Calculated properties

Co1 Ge4 Ir3 Ta4 (R3m); MACE-MPA-0 (machine-learned potential); V/N: 18 Å³ per atom
Al1 Ga2 Pd2 (P-3m1); optPBE-vdW; V/N: 17 Å³ per atom
HfTi3Pt18In2 (I4mm); r²SCAN; V/N: 16 Å³ per atom
Ni2In3Au5Ag2 (Imm2); PET-OMat-S (machine-learned potential); V/N: 18 Å³ per atom
Al2 P1 Sb1 (P-4m2); SOGGA11; V/N: 25 Å³ per atom
ZrSe2I2 (P-1); BEEF-vdW; V/N: 36 Å³ per atom
Cs2 Li2 Te4 Ti1 (P2); GGA-PBEsol; V/N: 35 Å³ per atom
Au1 Ba1 Ge2 Mg1 (F222); r²SCAN; V/N: 23 Å³ per atom
Au2 Cs1 P1 (Cmcm); GGA-PBEsol; V/N: 31 Å³ per atom
Al3 Ni1 Ta2 (R-3m); MACE-MPA-0 (machine-learned potential); V/N: 15 Å³ per atom
C1 Hf3 N2 Zr1 (R3m); GGA-PBEsol; V/N: 13 Å³ per atom
Li6Ac2As3P (Cm); r²SCAN; V/N: 20 Å³ per atom
Ba₂SiS₄ (barium thiosilicate) (P2₁/m); GGA-PBEsol; V/N: 26 Å³ per atom
Mg1 Sc1 Y1 (P4/nmm); r²SCAN; V/N: 27 Å³ per atom
As2 Ga2 In3 Sb3 (R3m); r²SCAN; V/N: 30 Å³ per atom
Li2 S4 Si1 Zn1 (I-4); r²SCAN; V/N: 19 Å³ per atom